DFT results

1. hydroxylated m-HfO2(001) slab with 7.6 bridge-bonded OH per nm² of surface, N atom (bonded to 2 C and Hf, and to Hf of the surface; one of 2 alike) of intact adsorbed Hf(NMe2)4, 0.95 nm⁻² coverage: HSE06 ΔSCF on r2SCAN+rVV10 geometries (remark: its lab check passed, but had no case like this; at best metastable, as a reacted form is lower) N 1s binding energy (referenced to the vacuum level of the adsorbate-free surface, calibrated to one measured line) 402.73 eV
2. bare AlN(10-10), N atom (bonded to 2 C and Si, and to Al of the surface) of intact adsorbed SiH3(NMe2), coverage 1.08 per nm²: PBEsol ΔSCF on r2SCAN+rVV10 geometries (remark: its lab check passed, but had no case like this; at best metastable, as a reacted form is lower) N 1s binding energy (referenced to the vacuum level of the adsorbate-free surface, calibrated to one measured line) 404.08 eV, ΔE_B(N 1s) relative to the substrate line 2.72 eV
3. bare (10-10) β-Si3N4, surface N atom (bonded to 3 Si; 2.0 Å below the adsorbate-free surface's top heavy atom) beside reacted acetylacetone (enol) (split into C5H7O2 (on Si) and H (on N)), 0.76 nm⁻² coverage: HSE06 ΔSCF on r2SCAN+rVV10 geometries (remark: its lab check passed, but had no case like this; other products may be lower) N 1s binding energy (referenced to the vacuum level of the adsorbate-free surface, calibrated to one measured line) 403.20 eV, ΔE_B(N 1s) relative to the substrate line -0.39 eV
4. amorphous SiO2 surface at a coverage of 4.1 F atoms per nm², N atom (bonded to 2 C and Hf; N-C 1.45 to 1.46 Å, N-Hf 2.09 Å) of intact adsorbed HfCp(NMe2)3, 0.69 nm⁻² coverage: HSE06 ΔSCF on r2SCAN+rVV10 geometries (remark: its lab check passed, but had no case like this; one small patch, and a learned potential made the glass; the surface is metastable, as it has a lower form) N 1s binding energy (referenced to the vacuum level of the adsorbate-free surface, calibrated to one measured line) 403.35 eV
5. clean, distorted cubic TaN(100) surface, surface N atom (bonded to 5 Ta, and to Mg of the adsorbate; 0.5 Å below the adsorbate-free surface's top heavy atom) beside intact adsorbed MgCp2, 0.65 nm⁻² coverage: r2SCAN ΔSCF on r2SCAN+rVV10 geometries (remark: its lab check passed, but had no case like this; the thin slab distorts; the surface is metastable, as it has a lower form; partly dissociated, with a bond stretched by over 18%; the slab is probably too thin, so it may be 0.4 eV off) N 1s core-level binding energy relative to E_F (calibrated against one experimental peak) 397.54 eV, ΔE_B(N 1s) relative to the substrate line -0.89 eV, N 1s core-level shift excluding final-state screening, relative to the same line of the substrate -0.92 eV, final-state contribution to the N 1s core-level shift relative to the substrate peak 0.03 eV
6. bare TiN (100) substrate, surface N atom (bonded to 5 Ti, and to Si of the adsorbate; 0.3 Å above the adsorbate-free surface's top heavy atom) beside intact adsorbed SiMe2Cl2, 0.86 nm⁻² coverage: RPBE ΔSCF on r2SCAN+rVV10 geometries (remark: its lab check passed, but had no case like this; partly dissociated, with a bond stretched by over 18%; at best metastable, as a reacted form is lower) N 1s core-level binding energy relative to E_F (calibrated against one experimental peak) 397.51 eV, ΔE_B(N 1s) relative to the substrate line 0.29 eV